First-principles data

Within PET-OMat-S (machine-learned potential), CaMgH2N2 (space group Pnnm) (remark: doubtful: the cell and its end members may not have kept one structure) is found to have a mixing energy relative to MgHN and CaHN in the Ama2 structure of 88.86 meV per atom.